Computed values

Cs2Tl2Se3 [C2/m] by r²SCAN+rVV10 → conduction-band density-of-states effective mass 0.94 m₀, effective density of states in the conduction band at 300 K 2.3e+19 cm^-3, E_CB2 − E_CB1 1.60 eV, hole mass 0.92 m₀, DOS effective mass m*_DOS (holes) 2.1 m₀, hole effective density of states (Nv) at 300 K 7.8e+19 cm^-3
Sr2TbPaS6 [P21/c] by r²SCAN+rVV10 → conduction-band density-of-states effective mass 20 m₀, effective density of states in the conduction band at 300 K 2.3e+21 cm^-3, E_CB2 − E_CB1 0.00 eV, hole mass 2.4 m₀, DOS effective mass m*_DOS (holes) 6.0 m₀, hole effective density of states (Nv) at 300 K 3.7e+20 cm^-3